First-principles data

cubic Sr$_{2}$ZnMoO$_{6}$, (110) biaxial strain, ε = +1.5% by GGA-PBEsol -> strain-induced change in total energy 4.080 meV atom⁻¹, average in-plane stress (tensile positive) 3.667 GPa
Fe$_{2}$PtNi$_{5}$ [Pmm2], ε_[001] = +1%, uniaxial by EAM (force field) -> strain-induced change in total energy 0.284 meV atom⁻¹, uniaxial normal stress (compression negative) 0.839 GPa
RuCuAl$_{4}$ [P2$_{1}$/m], ε_[001] = +3%, uniaxial by PET-MAD-S 1.6 (machine-learned potential) -> strain-induced change in total energy 6.319 meV atom⁻¹, uniaxial normal stress (compression negative) 4.335 GPa
MgZnO2 [R-3m], +3% uniaxial strain along [0001] by MACE-MPA-0 (machine-learned potential) -> strain-induced change in total energy 7.072 meV atom⁻¹, uniaxial normal stress (compression negative) 7.655 GPa
CuAu-I ordered InGaAs2 [P-4m2], +1.5% uniaxial strain along [110] by PBE+D3(BJ) -> strain-induced change in total energy 0.983 meV atom⁻¹, uniaxial normal stress (compression negative) 0.847 GPa
V2Se8I [I422], -1.5% uniaxial strain along [110] by GGA-PBE -> strain-induced change in total energy 0.337 meV atom⁻¹, uniaxial normal stress (compression negative) -0.323 GPa
TiSn$_{2}$S$_{6}$ [P-3m1], ε$_{biax}$ = +2.4% in the (0001) plane, all other strains zero by PBE+D3(BJ) -> strain-induced change in total energy 11.49 meV atom⁻¹, average in-plane stress (tensile positive) 3.580 GPa
ordered Ga$_{0.5}$Al$_{0.5}$Sb [P3m1], (10-10) biaxial strain, ε = -1% by PET-OMAD-S (machine-learned potential) -> strain-induced change in total energy 1.788 meV atom⁻¹, average in-plane stress (tensile positive) -1.002 GPa